Y2Pd12Ga7 in P-3, no. 147; r²SCAN; Drude plasma energy ħΩ_p 3.36 eV; √⟨v_F²⟩ 4.06 ×10⁵ m/s; interconnect figure of merit ρλ 20.3 ×10⁻¹⁶ Ω m²; ħω_p,min 3.32 eV; ω_p,max 3.42 eV; ρ_0λ along the best axis 18.9 ×10⁻¹⁶ Ω m²
Sc4RhZn2Ga in R-3m; r²SCAN (remark: metallic, and in good metals electrons carry most of the heat); Pugh ratio (K/G) 2.01; longitudinal sound velocity 5.37 km/s; transverse sound velocity 2.94 km/s; v_m 3.28 km/s; Debye temperature θ_D 372 K; minimum lattice thermal conductivity 0.91 W/mK
Ag7Ga2 in P-31m, no. 162; r²SCAN; electric field gradient V_zz at Ga -2.16 ×10²¹ V/m²; (V_xx − V_yy)/V_zz at the Ga site 0.00; magnitude of C_Q(Ga) 8.93 MHz; position of the highest-frequency peak in the gallium NQR spectrum 4.47 MHz
MgFeIr4Ga2 in P4/mmm, no. 123; r²SCAN; magnetization 0.45 T; electron spin polarisation at ε_F 36 %
Ag6GaSb in P4/mmm, no. 123; r²SCAN; electric field gradient V_zz at Ga -1.00 ×10²¹ V/m²; (V_xx − V_yy)/V_zz at the Ga site 0.00; magnitude of C_Q(Ga) 4.15 MHz; position of the highest-frequency peak in the gallium NQR spectrum 2.08 MHz; electric field gradient V_zz at Sb 3.45 ×10²¹ V/m²; (V_xx − V_yy)/V_zz at the Sb site 0.00
Ba2Au2In in C2/c, no. 15; r²SCAN; formation energy -0.73 eV atom⁻¹
Mg3PtGa3Si2 in P-62m, no. 189; r²SCAN; electric field gradient V_zz at Mg -0.76 ×10²¹ V/m²; (V_xx − V_yy)/V_zz at the Mg site 0.20; magnitude of C_Q(Mg) 3.64 MHz; position of the highest-frequency peak in the magnesium NQR spectrum 1.09 MHz; electric field gradient V_zz at Ga -2.83 ×10²¹ V/m²; (V_xx − V_yy)/V_zz at the Ga site 0.86
V2CoSi in Ama2, no. 40; r²SCAN; V–V nearest-neighbor distance 2.24 Å; V–Co nearest-neighbor distance 2.28 Å; Co–Si nearest-neighbor distance 2.48 Å